Task: estimate the r2SCAN+rVV10 result for Nb(110) on CaF2(111) (fluorite structure) (remark: this method failed a lab check: a work of adhesion's change between two substrates).
Answer: interfacial work of separation 0.58 J m⁻², work of adhesion W$_{ad}$ (at most 2γ_metal) 0.58 J m⁻² and equilibrium wetting angle θ$_{eq}$ 140 °

Task: estimate the r2SCAN+rVV10 result for tetragonal CaHI(001) deposited on half-Heusler NbFeSb(110).
Answer: interfacial work of separation 0.59 J m⁻², d$_{min}$ (film–substrate) 2.70 Å and interface dipole (ID) -0.60 eV

Q: What does r2SCAN+rVV10 give for tetragonal SnF$_{4}$(001) deposited on cubic RuS$_{2}$(100)?
A: The interfacial work of separation is 0.78 J m⁻², the d$_{min}$ (film–substrate) is 2.23 Å and the interface dipole (ID) is 1.68 eV.

Q: What does r2SCAN+rVV10 give for rhombohedral Ti$_{5}$Al$_{2}$C$_{3}$(0001) deposited on cubic SrS(100) (remark: this method failed a lab check: work of separation)?
A: The interfacial work of separation is 1.15 J m⁻².

Task: estimate the r2SCAN+rVV10 result for Im-3m Li(110) on P4/nmm ThOTe(001) (remark: this method failed a lab check: work of separation).
Answer: interfacial work of separation 1.03 J m⁻²

Task: estimate the r2SCAN+rVV10 result for tetragonal LaCuOS(001) deposited on cubic GaSb(100).
Answer: interfacial work of separation 1.14 J m⁻², d$_{min}$ (film–substrate) 2.28 Å and interface dipole (ID) 0.78 eV

Q: What does r2SCAN+rVV10 give for ferroelectric orthorhombic HfO$_{2}$(110) deposited on orthorhombic YFeO$_{3}$(100)?
A: The interfacial work of separation is 2.41 J m⁻², the d$_{min}$ (film–substrate) is 1.98 Å and the interface dipole (ID) is 0.00 eV.

Q: What does r2SCAN+rVV10 give for hexagonal ZrB$_{2}$(0001) deposited on tetragonal Cu$_{2}$CdSiTe$_{4}$(103) (remark: this method failed a lab check: work of separation)?
A: The interfacial work of separation is 2.78 J m⁻².